We ran rVV10 on PbSnO2 (space group Cmc21) and found that its V/N is 19 Å³ per atom.

We ran SevenNet-0 (machine-learned potential) on CoPt2RuSi4 (space group Pm) and found that its V/N is 14 Å³ per atom.

We ran r2SCAN meta-GGA on D023 hafnium trialuminide (space group I4/mmm) (pressure: 2.5 GPa) and found that its V/N is 16 Å³ per atom.

When delafossite CoO2Pd (ε_[1-100] = -1.5%, uniaxial) is calculated with CHGNet 0.3.0 (machine-learned potential), the V/N is 11 Å³ per atom.

When CrTiNbN3 (space group P3m1) (-2% biaxial strain in the (0001) plane) is calculated with DFT (PBE), the V/N is 10 Å³ per atom.

We ran PET-OMat-S (machine-learned potential) on orthorhombic ordered Ba0.5Sr0.5Zr0.5Ti0.5O3 (space group Pmmm) and found that its V/N is 14 Å³ per atom.

We ran DFT (PBE) on CaCdZnS3 (space group P3m1) (-1% biaxial strain in the (0001) plane) and found that its V/N is 25 Å³ per atom.

We ran r2SCAN meta-GGA on tetragonal Ca3LaPb8 (space group P-4m2) and found that its V/N is 34 Å³ per atom.